Computed values

RbBiMo2O8 (C2/c) by r2SCAN+rVV10 -> total magnetic moment per atom 0.00 Bohr magnetons per atom
MgCoGe (P4/nmm) by DFT (PBEsol) -> total magnetic moment per atom 0.00 Bohr magnetons per atom
NaTaN$_2$ (P2/c) by DFT (r2SCAN) -> total magnetic moment per atom 0.00 Bohr magnetons per atom
Y$_3$H$_4$Cl$_2$ (P$\bar{3}$m1) by r2SCAN+rVV10 -> total magnetic moment per atom 0.00 Bohr magnetons per atom
CsCuF$_4$ (I4/mcm) by r2SCAN+rVV10 -> total magnetic moment per atom 0.00 Bohr magnetons per atom
Na$_5$H(OH)$_4$ (C2) by DFT (r2SCAN) -> total magnetic moment per atom 0.00 Bohr magnetons per atom
ScGaS$_3$ (Pmn2$_1$) by DFT (r2SCAN) -> total magnetic moment per atom 0.00 Bohr magnetons per atom
Cs$_2$Ag$_3$Br$_7$ (Pm) by r2SCAN+rVV10 -> total magnetic moment per atom 0.00 Bohr magnetons per atom
Ga3IrSeS2 (Cm) by r2SCAN+rVV10 -> total magnetic moment per atom 0.00 Bohr magnetons per atom
silicon(II) chloride (Pnma) by optB86b-vdW -> total magnetic moment per atom 0.00 Bohr magnetons per atom
K$_3$Pd$_7$B$_2$ (R$\bar{3}$m) by DFT (r2SCAN) -> total magnetic moment per atom 0.00 Bohr magnetons per atom
bismuth tellurium iodide (F$\bar{4}$3m) by r2SCAN+rVV10 -> total magnetic moment per atom 0.00 Bohr magnetons per atom
orthorhombic perovskite sodium magnesium hydride by DFT (r2SCAN) -> total magnetic moment per atom 0.00 Bohr magnetons per atom
ThBeSi (P-6m2) by r2SCAN+rVV10 -> total magnetic moment per atom 0.00 Bohr magnetons per atom
PaNi (Cmcm) by DFT (r2SCAN) -> total magnetic moment per atom 0.00 Bohr magnetons per atom
YMnH$_8$ (Fm$\bar{3}$m) by DFT (PBEsol) -> total magnetic moment per atom 0.02 Bohr magnetons per atom